First-principles data

Ti4AlC3 (space group P63/mmc), temperature: 1600 | PET-MAD, by classical dynamics | mean linear thermal expansion coefficient from 300 to 1600 K by molecular dynamics with a universal interatomic potential: 8.5 ppm/°C